According to r2SCAN+rVV10, the reaction O-H* + O-TiCl3* → (O)2TiCl2* + HCl (later ligand exchange; following O-H* + TiCl4 → O-TiCl3* + HCl; the grafted Ti is bonded to one O and one OH of the surface) on a-InGaZnO4 (6.9 OH/nm²) (in-plane supercell area of 1.16 nm²) (remark: one patch of a glass that a learned potential made) has a H-Cl distance at the transition state (a bond that the reaction forms) of 1.72 Å, a O-H distance at the transition state (a bond that the reaction breaks) of 1.08 Å and a Ti-Cl distance at the transition state (a bond that the reaction breaks) of 3.26 Å.
According to r2SCAN+rVV10, the reaction O-H* + SiH3Cl → O-SiH3* + HCl (first ligand exchange) on a-SiO2 (4.1 OH/nm²) (in-plane supercell area of 1.45 nm²) (remark: one patch of a glass that a learned potential made) has a H-Cl distance at the transition state (a bond that the reaction forms) of 2.30 Å, a Si-O distance at the transition state (a bond that the reaction forms) of 1.99 Å, a O-H distance at the transition state (a bond that the reaction breaks) of 0.97 Å and a Si-Cl distance at the transition state (a bond that the reaction breaks) of 2.36 Å.